Q: What does r2SCAN+U+V give for orthorhombic CrSeCl (space group Pmma, #51) (element: Cr)?
A: The mean r2SCAN linear-response U is 5.71 eV and the average intersite interaction V with the ligands from r2SCAN linear-response theory is 0.37 eV.